First-principles data

V5TiAs2 (space group P-4m2)
functional: DFT (PBEsol)
formation energy: -0.50 eV per atom

Al2ZnCo (space group P42nm)
functional: r2SCAN meta-GGA
volume: 15.1 Å³ per atom

TlF (space group P213)
functional: optB86b-vdW
computed band gap: 2.83 eV

VKS2 (space group Pna21)
functional: r2SCAN meta-GGA
density: 2.44 g/cm³
energy above competing phases: 115 meV/atom
cohesive energy: 4.12 eV/atom
states at Fermi level: 0.11 per eV per atom

In2RhLi3 (space group P-3m1)
functional: r2SCAN meta-GGA
volume: 16.6 Å³ per atom

IrO3 (space group R-3c)
functional: r2SCAN meta-GGA
spin polarisation of a current along its best direction: 0.0 %
largest altermagnetic splitting: 0.00 eV
mean altermagnetic splitting: 0.000 eV

lithium orthoplumbate (Li4PbO4) (space group C2/c)
functional: r2SCAN meta-GGA
computed band gap: 1.82 eV

TiCuAl (space group Imma)
functional: r2SCAN meta-GGA
formation energy: -0.39 eV per atom

Pt4NaB4 (space group I4/m)
functional: DFT (PBE)
magnetic moment: 0.00 μB per atom

RaPtO3 (space group Pnma)
functional: r2SCAN meta-GGA
energy to give off O2: 2.85 eV per molecule
mass that the first step gives off as O2: 2.6 %

Co2La2O5 (space group I-42m)
functional: r2SCAN meta-GGA
computed least direct gap: 1.02 eV

TcBaO3 (space group P63/mmc)
functional: r2SCAN meta-GGA
density: 6.33 g/cm³
energy above competing phases: 101 meV/atom
cohesive energy: 5.68 eV/atom